At the rev-vdW-DF2//r2SCAN+rVV10 level, NF3 adsorbed on amorphous SiO2 functionalized with Si-CH3 groups at 4.1 per nm² (undissociated, 0.69 molecules/nm²) (remark: not checked against measurements; one small patch, and a learned potential made the glass; at best metastable, as a reacted form is lower in r2SCAN+rVV10) shows an adsorption energy (negative if bound) of -0.24 eV.
According to ωB97M-V//r2SCAN+rVV10, SiI4 on Si(111) terminated by one H atom per surface Si atom (undissociated, 0.87 molecules/nm²) (remark: not checked against measurements) has an adsorption energy (negative if bound) of -0.54 eV.